ordered Mg0.5Cd0.5S(100) (space group Pna2_1, no. 33) (10.6 Å film) was studied in r2SCAN meta-GGA, where its CBM depth below vacuum equals 3.70 eV.
Within r2SCAN+SOC, Mg3IrCu2 (space group P-3m1, no. 164) is found to have a cell volume per atom of 15.0 A^3/atom.
Within DFT (PBEsol), MnRhCoGa(110) (space group F-43m, no. 216) (6.2 Å film) is found to have a density of states N(E) averaged over approximately E_F ± 0.2 eV of 0.870 states/eV per atom, a degree of spin polarisation around E_F of 10.43 % and a largest local magnetic moment (spin contribution) of 3.564 μB.
Within DFT (PBEsol), Fe2Co3 (space group R-3m, no. 166) (remark: not the ground state) is found to have a density of states N(E) averaged over approximately E_F ± 0.2 eV of 1.322 states/eV per atom, a degree of spin polarisation around E_F of -10.80 % and a largest local magnetic moment (spin contribution) of 1.887 μB.
Sc8S (space group P-62m, no. 189) was studied in r2SCAN meta-GGA, where its cell volume per atom equals 22.8 A^3/atom.
Co2PdNi(100) (space group I-4m2, no. 119) (3.6 Å film) was studied in r2SCAN meta-GGA, where its work function Φ equals 4.77 eV.
Within HSE06 hybrid DFT, a neutral selenium vacancy defect (site 2 of 2) in a sheet of ordered HfS1.5Se0.5 (36-atom cell) is found to have a calculated widest DOS gap near the Fermi level E_F of 2.012 eV.
Within r2SCAN meta-GGA, O substituting for N in Sr4CaB3N6 (space group Im-3m) (1 in 12) is found to have a substitution energy E_sub of -2.31 eV.
CsRb2TcO4 (space group I-42m, no. 121) was studied in r2SCAN meta-GGA, where its calculated band gap equals 0.96 eV.
Within HSEsol, the (100) surface of LaGa3Al (space group I4mm) (6.7 Å film) is found to have a work function Φ of 4.08 eV.
Within r2SCAN+rVV10, MoRh5Ga4(110) (space group P4/mmm, no. 123) (8.1 Å film) is found to have a work function Φ of 4.78 eV.
An isolated sheet of tellurium disulfide (space group C2, no. 5) (4 layers) was studied in r2SCAN+D4, where its CBM depth below vacuum equals 3.94 eV.
Within r2SCAN+D3(BJ), USOCl2 (space group R3m, no. 160) (remark: doubtful: the cell and its end members may not have kept one structure) is found to have a mixing enthalpy with respect to R-3m UO2Cl2 and R-3m US2Cl2 of 17.38 meV per atom.
A neutral O interstitial in MnCu4Sn (space group Cm) (36-atom cell) was studied in DFT (PBEsol), where its maximum atomic displacement in the host lattice equals 0.395 Å.
Germanium substituting for phosphorus in ADP (H6PNO4) (space group I-42d, no. 122) (1 in 4) was studied in vdW-DF-cx, where its total magnetization of the cell equals 1 μB.
A neutral interstitial hydrogen atom in Sc3InS (space group Pm-3m, no. 221) (40-atom cell, from the pure elements) was studied in r2SCAN meta-GGA, where its formation energy equals 0.02 eV.
Within DFT (PBEsol), a film, in (010) orientation, of Ba3Au4 (about 12 Å thick, with Cu for the outermost Au) is found to have a nearest-neighbor distance averaged over all atoms of 2.867 Å, a thickness between the outermost atoms of 9.376 Å and a substituent–host NN distance in the slab of 2.557 Å.
Lead substituting for tin (site 2 of 2) in CaPd12Sn3 (space group P4/mmm, no. 123) (1 in 6) was studied in r2SCAN meta-GGA, where its a-axis lattice constant equals 4.040 Å, its c-axis length equals 16.09 Å, its average bond length at the dopant site (12 nearest neighbors) equals 2.858 Å and its volume change per atom equals 0.662 %.
A neutral hafnium interstitial in CuInHf2O6 (space group R3, no. 146) (70-atom cell, from the pure elements) was studied in r2SCAN+rVV10, where its formation energy equals 0.72 eV.
Within HSE06 hybrid DFT, Mg2ScCu(100) (space group I4/mmm, no. 139) (4.5 Å film) is found to have a work function Φ of 3.39 eV.
Within r2SCAN+rVV10, ordered Mg0.5Cd0.5S0.5Se0.5(100) (space group Pmn2_1, no. 31) (10.4 Å film) (remark: doubtful: it includes the strain energy of another functional's geometry) is found to have a surface energy σ of 0.55 J m⁻².
Within MACE-MPA-0 (machine-learned potential), MnIrCoPb (space group Imm2, no. 44) is found to have an arithmetic mean of the Voigt and Reuss shear moduli of 38.01 GPa, an E_VRH of 106.4 GPa, an elastic modulus C11 of 195.7 GPa, an elastic modulus C12 of 167.8 GPa, an elastic modulus C44 of 72.38 GPa and a Voigt-Reuss-Hill Poisson ratio ν_VRH of 0.400.
AgZnTe2 (space group I-42d) was studied in PET-OMat-S (machine-learned potential), where its arithmetic mean of the Voigt and Reuss shear moduli equals 3.80 GPa, its E_VRH equals 11.05 GPa, its elastic modulus C11 equals 45.83 GPa, its elastic modulus C12 equals 43.32 GPa, its elastic modulus C13 equals 36.12 GPa and its elastic modulus C33 equals 44.10 GPa.
A film, in (11-20) orientation, of Pt2Ag (about 12 Å thick ({110} on the underlying cubic axes), with Li for the outermost Ag) was studied in r2SCAN meta-GGA, where its density of states N(E) averaged over approximately E_F ± 0.2 eV equals 1.062 states/eV per atom.
An isolated sheet of Pt3SeS5 (space group Cm, no. 8) (2 layers) was studied in rev-vdW-DF2, where its hole conductivity effective mass (directional harmonic mean) equals 0.740 mₑ.
Ti2InN(11-20) (space group R3m, no. 160) (7.6 Å film) was studied in DFT (PBEsol), where its work function Φ equals 3.53 eV.
Chromium substituting for manganese in WMn2 (space group Fd-3m, no. 227) (1 in 16) was studied in PET-OMat-S (machine-learned potential), where its substitution energy E_sub equals 0.21 eV.
Within HSE06 hybrid DFT, the (110) surface of Y2TeSe (space group P4mm) (5.8 Å film) is found to have a work function Φ of 3.16 eV.
sanguite (potassium copper trichloride) was studied in DFT (PBEsol) (remark: not the ground state; doubtful), where its calculated band gap equals 0.33 eV.
A film, in (110) orientation, of Sc3Pd2Zn (about 9 Å thick, with Au for the outermost Pd) was studied in BEEF-vdW, where its density of states N(E) averaged over approximately E_F ± 0.2 eV equals 0.941 states/eV per atom.
Within DFT (PBEsol), gallium substituting for cobalt in Ru2Ir9Co (space group P4/mmm, no. 123) (1 in 4) is found to have an a-axis lattice constant of 3.798 Å, a c-axis length of 11.40 Å, an average bond length at the dopant site (12 nearest neighbors) of 2.709 Å and a volume change per atom of 0.582 %.
A neutral gallium vacancy defect (4-fold site) in Ba2Pt4Ga3Sb (space group C222, no. 21) (30-atom cell, from the pure elements) was studied in r2SCAN meta-GGA, where its formation energy equals 0.98 eV.